1. MoW2Nb3 [P2/m], +1.5% uniaxial strain along [001]: r²SCAN softest optical mode frequency at q = 0 (negative if unstable) 104.6 cm⁻¹
2. Al6P2AsSb3 [P3m1], -3% biaxial strain in the (11-20) plane: GGA-PBEsol softest optical mode frequency at q = 0 (negative if unstable) 30.05 cm⁻¹
3. Ti4S5 [I4/m]: MACE-MPA-0 (machine-learned potential) softest optical mode frequency at q = 0 (negative if unstable) -51.94 cm⁻¹
4. Ni2ZrSi2 [I4/mmm], on the lattice of TaNi2Si2: r²SCAN softest optical mode frequency at q = 0 (negative if unstable) 189.7 cm⁻¹
5. KRb2TeH [P4/mmm], +3% uniaxial strain along [100], other dimensions held: r²SCAN+D3(BJ)-ATM softest optical mode frequency at q = 0 (negative if unstable) 36.03 cm⁻¹, direction-averaged optical dielectric constant 3.572, isotropically averaged refractive index n(λ → ∞) 1.890
6. GaHg2NaS4 [I-42m]: GGA-PBEsol softest optical mode frequency at q = 0 (negative if unstable) 21.48 cm⁻¹
7. K2Pd3Se4 [Fmmm]: HSE softest optical mode frequency at q = 0 (negative if unstable) 56.39 cm⁻¹
8. ZnCaLi2Rb2Se4 [C222]: r²SCAN softest optical mode frequency at q = 0 (negative if unstable) 45.09 cm⁻¹, direction-averaged optical dielectric constant 4.022, isotropically averaged refractive index n(λ → ∞) 2.006
9. Al2PAs [P3m1], +1.2% biaxial strain in the (0001) plane: r²SCAN softest optical mode frequency at q = 0 (negative if unstable) 95.18 cm⁻¹, direction-averaged lattice contribution to the thermal conductivity at 300 K 57.52 W m-1 K-1, basal-plane (⊥ c) lattice thermal conductivity at T = 300 K 64.14 W m-1 K-1, κL along the c axis at 300 K 44.27 W m-1 K-1, Tr(κL)/3 at 300 K with zero isotopic mass variance 57.52 W m-1 K-1
10. Ca2SF2 [P-3m1]: vdW-DF2 softest optical mode frequency at q = 0 (negative if unstable) 148.9 cm⁻¹
11. AlBN2 [P3m1], -1% biaxial strain in the (0001) plane: GGA-PBEsol softest optical mode frequency at q = 0 (negative if unstable) 300.6 cm⁻¹, direction-averaged lattice contribution to the thermal conductivity at 300 K 50.84 W m-1 K-1, basal-plane (⊥ c) lattice thermal conductivity at T = 300 K 46.85 W m-1 K-1, κL along the c axis at 300 K 58.82 W m-1 K-1, Tr(κL)/3 at 300 K with zero isotopic mass variance 51.53 W m-1 K-1
12. TiNb5 [C2/m]: GGA-PBEsol softest optical mode frequency at q = 0 (negative if unstable) 108.3 cm⁻¹